Simulation summary

Calculations on a 2D sheet of Ga1 In3 Se4 with DFT-PBEsol (remark: doubtful) yield a VBM depth below vacuum of 6.0 eV.